Computed values

| Formula | Case | Theory | Remark | Nearest-neighbor S-Mo distance (shortest) [angstrom] | Q<sub>Bader</sub> of solute S [e] | Sulfur solute atomic volume from Voronoi tessellation [Å3] |
|---|---|---|---|---|---|---|
| interstitial S at the asymmetric 52.2° grain boundary (3 -4 0)/(2 -11 10) (Σ75) in bcc Mo | site ranked 31 of 93 from the most stable by a learned potential, 0.67 solute atoms per nm² | r2SCAN | the solute changed the boundary's structure | 2.25 | -1.16 | 13.9 |